Hf5VC2N4 (P3m1), neutral Hf-on-V antisite, 48-atom cell, from the pure elements by PET-OMat-S (machine-learned potential) -> defect formation energy -1.53 eV
PtVMoSe₆ (Cm), ultrathin sheet, 2-layer slab by r2SCAN+rVV10 -> mean nearest-neighbour distance 2.481 Å, z_max − z_min of the atomic positions 9.385 Å, average interlayer spacing 5.832 Å
BaPbZr₂O₆ (Cm), Cl-for-O substitution (Cl_{O}) (site 2 of 4), on 1 of 24 sublattice sites by r2SCAN meta-GGA -> cell parameter a 5.946 Å, cell length b 5.916 Å, c-axis length 8.679 Å, average nearest-neighbor distance at the 3-coordinate dopant site 2.674 Å, relative change in mean atomic volume 3.240 %
LaNiRhSn2 (P4/nmm), (100) surface, 4.4 Å film by r2SCAN+rVV10 -> work function 4.01 eV